First-principles data

## chromium(II) bromide in C2/m, No. 12
r²SCAN+U+rVV10 results
one-dimensional r.m.s. amplitude of vibration of chromium atoms at 0 K: 0.054 Å
one-dimensional r.m.s. amplitude of vibration of bromine atoms at 0 K: 0.050 Å

## BaNdCuO5B in P4bm, No. 100
r²SCAN results
one-dimensional r.m.s. amplitude of vibration of barium atoms at 0 K: 0.037 Å
one-dimensional r.m.s. amplitude of vibration of neodymium atoms at 0 K: 0.031 Å
one-dimensional r.m.s. amplitude of vibration of copper atoms at 0 K: 0.039 Å
one-dimensional r.m.s. amplitude of vibration of boron atoms at 0 K: 0.053 Å
one-dimensional r.m.s. amplitude of vibration of oxygen atoms at 0 K: 0.060 Å